According to r2SCAN+rVV10, β-InSe (P63/mmc) has a lowest q = 0 optical phonon frequency ν_opt (minus sign if imaginary) of 17.95 cm^-1.
According to DFT-LDA, NiSi₂ (Fm3̄m, No. 225) (+1% uniaxial strain parallel to [111]) has a lowest q = 0 optical phonon frequency ν_opt (minus sign if imaginary) of 304.5 cm^-1.